First-principles data

(0001)-oriented hexagonal Li3Ga2N3 surface (P63mc, #186) / DFT-r2SCAN (remark: may be polar) / surface energy γ 0.86 J m⁻²
monoclinic K2TiGeSi2O9 (P21/m, #11) / r2SCAN+U / ρ_calc 3.25 g/cm^3
Cs4In3AlSi2P8 (P222) / r2SCAN+rVV10 / compression modulus 26 GPa
PtCuZn2 (I4/mmm) / DFT-r2SCAN / atomic volume 13.4 Å^3/atom
orthorhombic KBTeO5 (Pna21, #33) / DFT-HSE06 / calculated Eg 4.12 eV
trigonal Pt11Te13 (P3m1, #156) / r2SCAN+rVV10 / atomic volume 23.2 Å^3/atom
monoclinic RbMo5O8 (C2/m, #12) / r2SCAN+U / shear modulus μ 41 GPa / Young's modulus E 107 GPa
hexagonal SrZnSi (P63/mmc, #194) / DFT-r2SCAN / E_form -0.52 eV atom⁻¹